Calculated properties

Within HSE06 on r2SCAN geometries, an H atom (neighbours Zn at 1.68 Å (which has 3 O), Ga at 1.71 Å (4 O); nearest O at 2.50 and 2.58 Å) at interstitial H (charge -1; as H on metal; nearest metals Zn at 1.7 Å, Ga at 1.7 Å, Zn at 2.7 Å, Ga at 3.2 Å and Ga at 3.2 Å) in amorphous InGaZnO4 (remark: such values missed their lab check, which had only other elements; a learned potential made the glass; usually not the lowest form at this charge) is found to have a ²H quadrupolar coupling constant (C_Q) of 0.086 MHz and an EFG asymmetry parameter η of 0.14.